Calculated properties

formula  space group  system  method  remark  result
vanadium manganese carbide (V3Mn6C)  I4/mmm  treated as non-magnetic  r²SCAN  -  energy of formation 0.09 eV per atom
PoTeSe  Cmc21  -  rev-vdW-DF2  -  net moment 0.00 μB per atom
strontium magnesium oxide (SrMg4O5)  P21/m  -  r²SCAN  -  density 3.78 g/cm³; energy above competing phases 99 meV/atom; cohesive energy 5.16 eV/atom
ScMoO4F  Pnma  (100) face  r²SCAN  -  ionization potential 8.85 eV
V-Cu-Sn compound V2CuSn  C2/m  -  r²SCAN  -  volume 15.2 Å³ per atom
Hf-Re-Ir compound Hf12Re3Ir49  I4/mmm  -  r²SCAN  -  density 20.87 g/cm³; energy above competing phases -5 meV/atom; cohesive energy 7.68 eV/atom; states at Fermi level 0.48 per eV per atom
aluminum niobium oxide (Al3NbO6)  Cmcm  -  r²SCAN  -  energy of formation -3.08 eV per atom
CrTi2N4  Fd-3m  -  r²SCAN  -  density 4.63 g/cm³; energy above competing phases 254 meV/atom; cohesive energy 5.70 eV/atom; states at Fermi level 0.28 per eV per atom
zinc manganese tin oxide (Zn2MnSnO6)  R3  -  r2SCAN+U+rVV10  -  theoretical band gap 1.88 eV
Ag2Ge2RuS5  Cc  -  r2SCAN+rVV10  -  energy of formation -0.27 eV per atom
zirconium titanium oxide (ZrTi2O5)  Cmcm  -  r2SCAN+U  -  density 4.31 g/cm³; energy above competing phases 30 meV/atom
nickel aluminum oxide (Ni2Al6O11)  P-3  -  r2SCAN+U  -  bulk modulus 237 GPa
lithium molybdenum cobalt germanide (LiMo4Co5Ge5)  I-4  -  r2SCAN+rVV10  -  bulk modulus 190 GPa
lanthanum bismuth sulfide (La2BiS5)  P-1  -  r2SCAN+rVV10  -  energy of formation -1.68 eV per atom
titanium tantalum vanadium nitride (Ti2TaVN6)  P-4m2  -  r²SCAN  -  energy of formation -1.32 eV per atom
Ca3Pm3Tl2ON  R3m  (11-20) face  r2SCAN+rVV10  -  surface energy 1.13 J/m²
iron molybdenum oxide (FeMoO3)  R3c  -  r2SCAN+U  -  density 5.96 g/cm³
iron carbide (Fe18C5)  P312  -  r²SCAN  -  self-consistent anisotropy field in r2SCAN 1.9 T; self-consistent magnetic hardness κ in r2SCAN 0.68; self-consistent bound on the energy product in r2SCAN 890 kJ/m³; magnetisation μ0M in r2SCAN 2.11 T
strontium tin selenide (SrSn2Se5)  Pccn  -  r2SCAN+rVV10  -  volume 27.5 Å³ per atom
Cs2ScInF6  Fm-3m  -  HSE  -  theoretical least direct gap 5.30 eV
Fe2GaGe  I4/mmm  -  r²SCAN  -  energy of formation 0.14 eV per atom
thorium iron germanide (ThFe2Ge2)  I4/mmm  double counting: fixed, bands: pbesol, kelvin: 600  PBEsol+DMFT at 600 K with a fixed double counting  -  magnetic ions' share of the states at the poorer edge of the gap by DMFT, taken as 0 if there is no gap or a wide band sets it 0.00 %
radium titanium antimonide (RaTi2Sb2)  I4/mmm  -  r²SCAN  -  bulk modulus 45 GPa
copper silver phosphide (Cu5AgP2)  P4mm  -  r2SCAN+rVV10  -  density 7.48 g/cm³; energy above competing phases 16 meV/atom; cohesive energy 3.94 eV/atom; states at Fermi level 0.35 per eV per atom
LaYCo2Ni6B2  P6/mmm  double counting: fixed, kelvin: 600  PBEsol+DMFT at 600 K with a fixed double counting, paramagnetic  -  paramagnet's gap by DMFT 0.0 eV; mass enhancement by DMFT 2.20; electronic heat capacity coefficient γ by DMFT, per formula unit 59.6 mJ/(mol K²); paramagnet's largest lasting local moment along one axis by DMFT 0.80 μB; largest instantaneous local moment along one axis by DMFT 1.59 μB
zinc zirconium titanium telluride (Zn2ZrTiTe6)  Pm  -  r2SCAN+rVV10  -  density 5.95 g/cm³; energy above competing phases 102 meV/atom; cohesive energy 3.61 eV/atom; states at Fermi level 0.06 per eV per atom
CrTa7Nb8S8  P4mm  -  r2SCAN+rVV10  -  density 9.58 g/cm³; energy above competing phases 52 meV/atom; cohesive energy 6.61 eV/atom; states at Fermi level 0.59 per eV per atom
cadmium chromium sulfide (CdCr2S3)  Cc  (100) face  r²SCAN  -  surface energy 0.49 J/m²
strontium gallium telluride (Sr2Ga2Te5)  Cc  -  r²SCAN  -  net moment 0.00 μB per atom
ordered K0.5Li1.5S  P-3m1  (01-11) face  r²SCAN  may be polar  surface energy 0.67 J/m²
lanthanum yttrium molybdenum nitride (LaYMo2N6)  P1  -  r²SCAN  -  theoretical least direct gap 1.80 eV
barium gold gallium sulfide (BaAu3GaS4)  C2/c  -  r²SCAN  -  volume 26.6 Å³ per atom